Compound  Space group  Case  Method  Remark  Computed VBM–CBM gap [eV]  measured
cadmium mercury oxide Cd$_2$HgO$_3$  Imm2, No. 44  -  DFT (PBEsol)  -  0.00  -
Mn6SiGeC2  I-42m  -  HSE06 hybrid DFT  doubtful  0.00  -
Lu-Ni-In compound Lu$_2$Ni$_2$In  -  slab cut parallel to the (100) plane, ~7 Å thick, outermost Lu replaced by Y  BEEF-vdW  -  0.00  -
Ca4PdAu2Ag  R-3m  (11-20) surface, 7.6 Å film  HSE06 hybrid DFT  -  0.00  -
Ca-Ir-Al compound Ca$_2$Ir$_2$Al$_3$  C2/m, No. 12  -  HSE06 hybrid DFT  -  0.00  -
BiSbO$_4$  I4$_1$/a, No. 88  -  DFT (PBEsol)  -  2.28  -
Ir-Pt-Ni-Al compound Ir$_2$PtNiAl$_4$  P4mm, No. 99  (1 1 0) surface, 6.2-Å-thick slab  HSE06 hybrid DFT  -  0.00  -
(1 1 0)-oriented Sb$_2$OS$_2$ surface  Cmc2$_1$, No. 36  3.7-Å-thick slab  HSEsol  -  2.25  -
BaMgS2  Pnma  (100) surface, 14.3 Å film  HISS+SOC  -  2.35  -
Ga3NP2  Imm2  -  GW (G0W0 from r²SCAN)  -  1.30  -
Sr$_2$GeO$_4$  I4/mmm, No. 139  -  PBEsol0  -  5.28  -
Ca-Mg-Pd compound CaMg$_4$Pd$_2$  P4$_2$/mnm, No. 136  -  HSE06 hybrid DFT  -  0.00  -
Sr-Sn compound Sr$_5$Sn$_2$  C2/c, No. 15  -  vdW-DF-C09  -  0.00  -
silver indium selenide AgInSe$_2$  P3m1, No. 156  (11$\bar{2}$0) surface, 4.3-Å-thick slab  DFT (PBEsol)  -  1.76  bulk AgInSe2 (I-42d): band gap = 1.18 eV
Pd-In-Al compound Pd$_4$In$_3$Al  P4/mmm, No. 123  -  HSE06 hybrid DFT  -  0.00  -
In$_4$Al$_5$Ga$_3$P$_6$As$_6$  P1, No. 1  -  PBE0  -  2.20  -